The reaction Ru(dmbd)(CO)3 → Ru(dmbd)(CO)2* + CO (Ru(dmbd)(CO)3 = tricarbonyl(2,3-dimethylbutadiene)ruthenium) on hydroxylated (-111) surface of monoclinic HfO2 with terminal and bridging OH coverages of 2.3 and 2.3 nm⁻², respectively (1.31 nm² periodic slab, gas held at 10 Pa) was studied in transition-state theory on rev-vdW-DF2//r2SCAN+rVV10 (remark: this method missed its lab check on sticking probabilities; with estimated vibrations), where its Arrhenius parameter Ea for the rate constant from the adsorbed state at 250 °C equals 1.50 eV, its log k (base 10, k in s⁻¹) for the surface reaction from the adsorbed state at 250 °C equals -0.8, its decadic logarithm of the reverse reaction rate constant, k in s⁻¹, at 250 °C equals 5.0 and its log10 of the reactive sticking probability at 250 °C equals -13.0.
Within transition-state theory on ωB97M-V//r2SCAN+rVV10, the reaction Co(CO)3(NO) → Co(CO)2(NO)* + CO at a full inhibitor layer of (dimethylamino)trimethylsilane (bound by SiMe3(NMe2) + H* → SiC3H9* + C2H7N; 2.8 per nm²), less one molecule per cell, on a-SiO2 (4.1 OH/nm²) (1.45 nm² periodic slab, gas held at 10 Pa) (remark: not checked against measurements; from a constrained structure, not a true saddle; its electronic state is in doubt; one patch of a glass that a learned potential made; the slab has a lower form; with estimated vibrations) is found to have an Arrhenius parameter Ea for the rate constant from the adsorbed state at 250 °C of 1.15 eV, a log k (base 10, k in s⁻¹) for the surface reaction from the adsorbed state at 250 °C of 2.5, a decadic logarithm of the reverse reaction rate constant, k in s⁻¹, at 250 °C of 10.2 and a log10 of the reactive sticking probability at 250 °C of -9.4.
Within transition-state theory on r2SCAN+rVV10, the reaction Co(CO)3(NO) → O* + C3CoNO3* on bare (100) face of TiN (1.16 nm² periodic slab, gas held at 10 Pa) (remark: this method missed its lab check on sticking probabilities; its electronic state is in doubt; other bonds change too; the adsorbed molecule has a nearly broken bond) is found to have an Arrhenius parameter Ea for the rate constant from the adsorbed state at 250 °C of 0.70 eV, a log10 of the prefactor of the reaction from the adsorbed state in s⁻¹ at 250 °C of 14.0 and a log k (base 10, k in s⁻¹) for the surface reaction from the adsorbed state at 250 °C of 7.3.
Within transition-state theory on rev-vdW-DF2//r2SCAN+rVV10, the reaction Ru(PhEt)(Et-chd) → Ru(Et-chd)* + PhEt* (Ru(PhEt)(Et-chd) = (1-ethyl-1,4-cyclohexadiene)(ethylbenzene)ruthenium) on pristine Cu(111) (1.48 nm² periodic slab, gas held at 10 Pa) (remark: this method missed its lab check on sticking probabilities; the saddle may be that of another motion) is found to have an Arrhenius parameter Ea for the rate constant from the adsorbed state at 250 °C of 0.89 eV, a log k (base 10, k in s⁻¹) for the surface reaction from the adsorbed state at 250 °C of 4.2, a decadic logarithm of the reverse reaction rate constant, k in s⁻¹, at 250 °C of 0.9 and a log10 of the forward rate per site in s⁻¹ at 250 °C, ignoring the reverse reaction of -1.0.